- ordered Mg0.5Hg0.25Zn0.25Te0.5Se0.5 in Pmm2, orthorhombic: DFT-LDA Hill-averaged shear modulus GH 16.34 GPa, modulus of elasticity (Hill average) 44.14 GPa, highest zone-center phonon frequency of the computed cell 284.3 cm-1, ΔE_mix vs. Pmm2 Mg2HgZnTe4 and Pmm2 Mg2HgZnSe4 17.07 meV per atom, ν (Hill average) 0.351, longitudinal acoustic velocity (polycrystalline average) 3.620 km s⁻¹
- La2Rh2AlSi in P4mm, tetragonal: PET-OMat-S (machine-learned potential) Hill-averaged shear modulus GH 27.23 GPa, modulus of elasticity (Hill average) 71.09 GPa, C11 127.9 GPa, C12 56.41 GPa, C13 39.14 GPa, C33 64.63 GPa
- ordered GeBiTe1.5Se1.5 in Cm, monoclinic: MACE-MPA-0+D3(BJ) (machine-learned potential) Hill-averaged shear modulus GH 12.92 GPa, modulus of elasticity (Hill average) 33.24 GPa, highest zone-center phonon frequency of the computed cell 274.9 cm-1, ΔE_mix vs. P-31m GeBiTe3 and P-31m GeBiSe3 11.35 meV per atom, ν (Hill average) 0.286
- Ba2Ga3Si in P6/mmm, hexagonal: PET-OMat-S (machine-learned potential) Hill-averaged shear modulus GH 30.81 GPa, modulus of elasticity (Hill average) 73.06 GPa, highest zone-center phonon frequency of the computed cell 287.8 cm-1, ΔE_mix vs. P-3m1 BaSi2 and P-3m1 BaGa2 -35.05 meV per atom, ν (Hill average) 0.186, longitudinal acoustic velocity (polycrystalline average) 3.999 km s⁻¹
- B3AlP2As2 in R3m, rhombohedral: PET-MAD-S 1.6 (machine-learned potential) Hill-averaged shear modulus GH 83.78 GPa, modulus of elasticity (Hill average) 202.5 GPa, C11 217.3 GPa, C12 39.51 GPa, C13 63.55 GPa, C33 292.0 GPa
- alpha-MgH2 in P42/mnm: GGA-PBEsol Hill-averaged shear modulus GH 32.92 GPa, modulus of elasticity (Hill average) 81.60 GPa, C11 69.27 GPa, C12 41.48 GPa, C13 31.59 GPa
- NbNi3Si4 in R3, rhombohedral: MACE-MPA-0 (machine-learned potential) Hill-averaged shear modulus GH 48.67 GPa, modulus of elasticity (Hill average) 132.9 GPa, C11 221.9 GPa, C12 121.9 GPa, C13 136.9 GPa, C33 256.6 GPa
- PtCoSi2 in P21, monoclinic: MACE-MPA-0 (machine-learned potential) Hill-averaged shear modulus GH 43.71 GPa, modulus of elasticity (Hill average) 122.5 GPa, ν (Hill average) 0.401, longitudinal acoustic velocity (polycrystalline average) 5.101 km s⁻¹, S-wave velocity of the polycrystalline material 2.072 km s⁻¹, Debye characteristic temperature from elastic data 299.8 K